PBEsol on HSE06 geometries run on monoclinic HfO2 (space group P21/c), W on Hf's site next to a vacancy of O, charge -1, spin 3/2, on the O site with 3 Hf at a mean 2.08 Å, about C1 symmetry, nucleus: Hf with 6 O at 2.04 to 2.25 Å, 2.95 Å from the atom with the most spin (remark: hardly checked against measurements for such a metal; the isotropic part lacks core polarization) finished: isotropic hyperfine coupling constant of ¹⁷⁷Hf = -11.8 MHz, dipolar ¹⁷⁷Hf hyperfine coupling constant T (A∥ = a_iso + 2T) = 0.71 MHz